hexagonal La2Ni3Ga6 intermetallic (P-62m, #189) by DFT (r2SCAN) → Im ε_inter at ħω = 0.5 eV 115, Im ε_inter at ħω = 0.75 eV 82, Im ε_inter at ħω = 1 eV 42, Im ε_inter at ħω = 1.25 eV 27, Im ε_inter at ħω = 1.5 eV 19, Im ε_inter at ħω = 2 eV 10
trigonal calcium aluminum germanide (CaAlGe2) (P-3m1, #164) by DFT (r2SCAN) → Im ε_inter at ħω = 0.5 eV 2.7, Im ε_inter at ħω = 0.75 eV 2.8, Im ε_inter at ħω = 1 eV 3.3, Im ε_inter at ħω = 1.25 eV 4.0, Im ε_inter at ħω = 1.5 eV 6.9, Im ε_inter at ħω = 2 eV 12
triclinic gold tin arsenide (AuSn4As2) (P-1, #2) by r²SCAN+rVV10 → Im ε_inter at ħω = 0.5 eV 79, Im ε_inter at ħω = 0.75 eV 64, Im ε_inter at ħω = 1 eV 53, Im ε_inter at ħω = 1.25 eV 43, Im ε_inter at ħω = 1.5 eV 36, Im ε_inter at ħω = 2 eV 25
tetragonal Sr2Pd3ZnGa4 intermetallic (P-4m2, #115) by DFT (r2SCAN) → Im ε_inter at ħω = 3 eV 4.9, Im ε_inter at ħω = 5 eV 5.1